Simulation summary

We ran r²SCAN on tetragonal LiEuN (space group P4<sub>2</sub>/mmc, no. 131) and found that its maximum local magnetic moment is 6.57 μ_B, its magnetization is 1.65 T, its modulus of the electron spin polarization P(E<sub>F</sub>) is 94 % and its energy change from FM to the most stable non-FM ordering is 25 meV per magnetic atom.

When tetragonal KNbO<sub>3</sub> (space group P4mm, no. 99) is calculated with r²SCAN, the density is 4.60 g/cm3, the energy relative to competing phases is -93 meV/atom and the cohesive energy is 5.94 eV atom⁻¹. Experimentally, KNbO3 (distorted perovskite, Amm2) has a density of 4.62 g/cm³.